Simulation summary

* GeSiO4 (space group I-4), +2.4% biaxial strain in the (110) plane: PBEsol (remark: doubtful) directional harmonic mean hole mass ⟨1/mh*⟩⁻¹ 4.872 m0
* Sn7S2Se5 (space group C2/m), on the lattice of Ge7S2Se5: LDA theoretical VBM–CBM gap 0.00 eV
* γ-Si3N4 (space group Fd-3m): LDA (remark: doubtful: it includes the strain energy of another functional's geometry) structural energy difference relative to the P63/m form 69.42 meV atom⁻¹
* ReO3-type WO3, +1.6% biaxial strain in the (110) plane: WC (remark: without LO-TO splitting) ω_max(Γ) 603 1/cm
* YSr2SbO6 (space group Fm-3m): PBE volume per atom 14.7 A^3/atom
* Hf2SnGeO8 (space group Immm), +2.4% uniaxial strain along [100]: SevenNet-l3i5+D3(BJ) (machine-learned potential) volume per atom 11.9 A^3/atom
* VHf2AlO8 (space group I-4): PBEsol (remark: doubtful: it includes the strain energy of another functional's geometry) formation enthalpy -3.13 eV atom⁻¹
* ordered Ta0.5Nb0.5C (space group R-3m), at 3 GPa: PBEsol wavenumber of the lowest-lying optical phonon at the Brillouin zone centre (negative if imaginary) 112.7 1/cm
* monoclinic ZrLi2O3, -1% biaxial strain in the (001) plane: rigid-ion Morse (force field) E_strained − E_unstrained 1.370 meV atom⁻¹, half-trace of the in-plane stress tensor (compression negative) -2.231 GPa
* cubic SnSrO3: SevenNet-0 (machine-learned potential) incompressibility 137 GPa
* HfTi5CN5 (space group Cm), +0.5% uniaxial strain along [100]: PBE theoretical VBM–CBM gap 0.00 eV
* Ge3CO8 (space group Cmmm): PBEsol formation enthalpy -1.05 eV atom⁻¹